glassy Si$_{43}$C$_{21}$N$_{27}$H$_9$ (at.%, mass density 2.429 g cm⁻³); r2SCAN+rVV10 (remark: a learned potential made the glass); pressure -8.9 GPa